Computed values

CoNi3Ge2O8 (Pmc21) by DFT (r2SCAN) → highest spin moment of any atom 2.680 μ_B
CrO₆ScZn₃ (R3m) by PBE+U → highest spin moment of any atom 3.010 μ_B
rock salt MnO by HSE03 (remark: not the ground state) → highest spin moment of any atom 4.557 μ_B; vs experimental value: ordered moment 4.79 μB (for Mn)
MgFeGaO4 (Ccc2) by DFT (r2SCAN) → highest spin moment of any atom 4.080 μ_B